With HSEsol, we obtain for SiSn(001) in #199 (7.1 Å film, hydrogen-capped) a CBM depth below vacuum of 3.80 eV.

Calculations on the (100) surface of Pt8Ag in I4/mmm (20.2 Å film) with r²SCAN yield a mean NN distance of 2.704 Å, an extent of the slab's atomic coordinates along the surface normal of 18.72 Å and a shortest nearest-neighbor distance of 2.664 Å.